DFT results

tetragonal Ca2FeAlPO3 (space group No. 129); DFT-r2SCAN; bulk modulus B: 109 GPa
CuCd2 (space group Fddd); DFT-r2SCAN; bulk modulus B: 79 GPa
orthorhombic Ag2SiSe3 (space group No. 36); DFT-r2SCAN; bulk modulus B: 48 GPa
monoclinic Zr-Nb compound ZrNb4 (space group No. 12); DFT-r2SCAN; bulk modulus B: 148 GPa
monoclinic Pd-Ag compound PdAg2 (space group No. 12); r2SCAN+rVV10; bulk modulus B: 138 GPa
rhombohedral ordered Ba0.2Sr0.8O (space group No. 166); DFT-r2SCAN; bulk modulus B: 89 GPa
Ba2S3 (space group I41md); r2SCAN+U+rVV10; bulk modulus B: 40 GPa
LaGa2H2 (space group P-3m1); DFT-r2SCAN; bulk modulus B: 76 GPa